DFT results

r²SCAN+rVV10 predicts that a surface O atom (bonded to H and Si; accepting an H bond from O, donating an H bond to O; 0.3 Å below the surface's top heavy atom; one of 14 alike) of α-quartz SiO<sub>2</sub>(0001) with a geminal silanol density of 9.7 nm⁻² has an oxygen–hydrogen bond length of 0.98 angstrom, an oxygen–silicon bond length of 1.62 angstrom, a H···A distance as acceptor A in O–H···A of 2.03 angstrom and a donated H-bond length (H···O) of 1.80 angstrom.